First-principles data

Compound  Symmetry  Case  Theory  Result
Ba-Mg-Zn compound Ba2Mg3Zn  R-3m  indium substitutional on magnesium (InMg), 1 of 12 replaced  r2SCAN  lattice constant a 6.389 Å; lattice constant c 15.98 Å; mean distance from the doped site to its 6 nearest neighbours 3.194 Å; change in volume per atom -0.974 %
MnCo2Ge (manganese cobalt germanide)  Fm-3m  indium substitutional on cobalt (InCo), 1 of 16 replaced  PBEsol  lattice constant a 5.721 Å; mean distance from the doped site to its 8 nearest neighbours 2.606 Å; change in volume per atom 3.629 %